With r²SCAN, we obtain for Ni3In [Pm-3m] (+2.4% uniaxial strain along [001]) a magnetic moment per atom of 0.24 Bohr magnetons per atom.

Calculations on the Sc-Fe-Ru compound Sc2FeRu [P4/mmm] with PBEsol yield a magnetic moment per atom of 0.29 Bohr magnetons per atom.

Calculations on AlFe3Ga2Ni3Ta3 [Imm2] with HISS yield a magnetic moment per atom of 0.50 Bohr magnetons per atom.

With r²SCAN, we obtain for the Ca-Co-Cu compound CaCoCu2 [R3m] a magnetic moment per atom of 0.44 Bohr magnetons per atom.

With r²SCAN, we obtain for NaRuPb2O6 (sodium ruthenium lead oxide) [R3] a magnetic moment per atom of 0.15 Bohr magnetons per atom.

With r²SCAN+rVV10, we obtain for FeCo2Rh [I-4m2] (at 4 GPa) a magnetic moment per atom of 1.89 Bohr magnetons per atom.

Calculations on RbVSe2 [I-4m2] with WC yield a magnetic moment per atom of 0.50 Bohr magnetons per atom.

Calculations on NbCrC2 [P4/mmm] with r²SCAN+rVV10 yield a magnetic moment per atom of 0.62 Bohr magnetons per atom.

Calculations on the Re-Co-Ga compound Re2CoGa [F-43m] with PBEsol yield a magnetic moment per atom of 0.43 Bohr magnetons per atom.

With optB88-vdW, we obtain for ScTiFe4 [F-43m] (remark: doubtful) a magnetic moment per atom of 0.89 Bohr magnetons per atom.

Calculations on PtCoSi [F-43m] (on the lattice of PtPdSi) with HSEsol yield a magnetic moment per atom of 0.44 Bohr magnetons per atom.

Calculations on the Pt-Fe-Pd compound Pt2FePd5 [I4/mmm] with vdW-DF-cx yield a magnetic moment per atom of 0.63 Bohr magnetons per atom.

Calculations on Fe2Co3Si (iron cobalt silicide) [P-3m1] with PBEsol+SOC yield a magnetic moment per atom of 1.63 Bohr magnetons per atom.

Calculations on Cr2InGaO8 [Imm2] (on the lattice of Mo2InGaO8) with r²SCAN+rVV10 yield a magnetic moment per atom of 0.17 Bohr magnetons per atom.

With TASK, we obtain for SrMn2P2 (strontium manganese phosphide) [Fmmm] a magnetic moment per atom of 1.22 Bohr magnetons per atom.

With PBEsol, we obtain for MnIr3 [P2/m] a magnetic moment per atom of 0.00 Bohr magnetons per atom.